First-principles data

rutile titania, Ti-site Si (SiTi) by hybrid DFT (HSE06) → distance from the Si atom to its nearest neighbour, O (charge +2) 1.69 Å, displacement of the Si atom from the lattice site (charge +2) 0.26 Å, distance from the Si atom to its nearest neighbour, O (charge 0) 1.80 Å, displacement of the Si atom from the lattice site (charge 0) 0.00 Å
rhombohedral LaAlO3 (R-3c), Si on Al's site by DFT (r2SCAN) → distance from the Si atom to its nearest neighbour, O (charge +1) 1.81 Å, displacement of the Si atom from the lattice site (charge +1) 0.00 Å